Computed values

Crystal; Symmetry; System; Method; Atomic volume [Å³ per atom]
La3YC8; Immm, #71; -; MACE-MPA-0 (machine-learned potential); 16
CdMgZnSSe2; Cc, #9; uniaxial strain ε = +0.75% along [010]; DFT-r2SCAN; 25
Ta2Ru3Al; P4/mmm; -; SevenNet-l3i5 (machine-learned potential); 15
TiCoPtGa; I-4m2, #119; pressure: 8 GPa; BLYP; 14
WCo2Ga; P4/mmm, #123; -; DFT-HSE06; 12
Mg3N2; P6_3/mmc, #194; ε_biax = -0.75% in the (0001) plane; SevenNet-0 (machine-learned potential); 13
YP2; P6/mmm, #191; -; DFT (LDA); 18
Na2TlSbSe4; I-42m; -; PET-OMat-S (machine-learned potential); 32
Co4CuAgAl2; Cmmm, #65; -; DFT-PBEsol; 12
Nb2Pd; Fmmm, #69; ε_biax = -1% in the (100) plane; DFT-PBEsol; 16
Hf2Ge; I4/mcm, #140; -; DFT-PBEsol; 19
SiCO4; P1, #1; -; DFT-r2SCAN; 12